Computed values

r2SCAN+D3(BJ) predicts that Ga$_2$In$_2$TeS$_5$ [Cm] has a V/N of 24.0 Å³ per atom.

BEEF-vdW gives an In-on-Sn substitution ($\mathrm{In_{Sn}}$) (4-fold site) in Sn$_3$ZnPt$_4$Ca$_2$ [C222] (site fraction 1/9) an electronic density of states near the Fermi level (within about 0.4 eV) of 0.496 states/eV per atom.